RbY2InS4 (P-6m2) | DFT-LDA | lowest optical phonon at the zone centre (negative if imaginary) 45.99 cm⁻¹
Pd2PtAg (P4/mmm) | N12 | lowest optical phonon at the zone centre (negative if imaginary) 102.0 cm⁻¹
Sn<sub>4</sub>HfS<sub>4</sub>Se<sub>6</sub> (P3m1) | rVV10 | lowest optical phonon at the zone centre (negative if imaginary) 13.07 cm⁻¹
MgHg<sub>2</sub>ZnTe<sub>4</sub> (P3m1), +2.25% shear strain between [11-20] and [0001] | GGA-PBEsol | lowest optical phonon at the zone centre (negative if imaginary) 18.46 cm⁻¹
Sc<sub>3</sub>Sb<sub>2</sub>Se (Immm), -3.6% uniaxial strain along [100] | r²SCAN | lowest optical phonon at the zone centre (negative if imaginary) 69.64 cm⁻¹
Ga<sub>3</sub>GeCN<sub>3</sub> (Pm), at 1.5 GPa | GGA-PBEsol | lowest optical phonon at the zone centre (negative if imaginary) 136.9 cm⁻¹ | mean electronic relative permittivity 6.362 | long-wavelength refractive index (mean over directions) 2.522
Y<sub>3</sub>NiAg<sub>2</sub> (P4/mmm) | r²SCAN | lowest optical phonon at the zone centre (negative if imaginary) 54.94 cm⁻¹
TiOsCoGa (F-43m) | DFT-LDA | lowest optical phonon at the zone centre (negative if imaginary) 219.8 cm⁻¹
ordered Ba<sub>0.8</sub>Ca<sub>0.2</sub>Te (I4/mmm), +1.6% biaxial strain in the (110) plane | r²SCAN | lowest optical phonon at the zone centre (negative if imaginary) 20.73 cm⁻¹
PtPdAgZn (Pmmm) | r²SCAN | lowest optical phonon at the zone centre (negative if imaginary) 95.07 cm⁻¹
WTiAl10 (P312) | GGA-PBEsol | lowest optical phonon at the zone centre (negative if imaginary) 124.8 cm⁻¹ | resistivity from phonons at 300 K (in the basal plane) 44.74 μΩ cm | resistivity from phonons at 300 K (along c) 87.51 μΩ cm | electron-phonon coupling constant λ 0.464 | electrons' mean free path at 300 K 4.675 nm
SnPb₂STeSe (Imm2, No. 44) | r²SCAN | lowest optical phonon at the zone centre (negative if imaginary) -67.55 cm⁻¹
Cd<sub>2</sub>Zn<sub>2</sub>Se<sub>3</sub>Te (Pm), +4.5% shear strain between [001] and [010] | Stillinger-Weber (force field) | lowest optical phonon at the zone centre (negative if imaginary) 70.05 cm⁻¹
ordered Cs<sub>0.5</sub>Rb<sub>1.5</sub>Se (P-4m2), on the lattice of CsRb3S2 | GGA-PBEsol | lowest optical phonon at the zone centre (negative if imaginary) 51.39 cm⁻¹
GeSiCSn (Cc), at 5 GPa | r²SCAN | lowest optical phonon at the zone centre (negative if imaginary) 100.9 cm⁻¹
NbO (R-3m) | LDA+SOC | lowest optical phonon at the zone centre (negative if imaginary) 269.6 cm⁻¹